α-cristobalite SiO2(101) with 4.9 single silanols per nm², band of the antisymmetric C-H stretch of CH3 bonded to N (the lower in wavenumber of 2 such; 5 modes per cell) at the reacting site after the step O-H* + HfCp(NMe2)3 → O-Hf(C5H5)(NMe2)2* + HNMe2, 1.6 nm² cell by rev-vdW-DF2 (remark: such values missed their lab check in r2SCAN+rVV10; the product may have lower forms) -> harmonic vibrational frequency (intensity-weighted average) 2922 cm-1
otherwise H-covered Si(110), band of the bend of H bonded to two Si (one mode per cell) at the reacting site after the step SiH3* → SiH* + H2(g) (at two bonded surface atoms (Ge-SiH3 and Ge-H)), 1.3 nm² cell by r2SCAN+rVV10 (remark: the product may have lower forms) -> harmonic frequency ω 681 cm-1, vibrational wavenumber in the harmonic approximation with hydrogen exchanged for deuterium 489 cm-1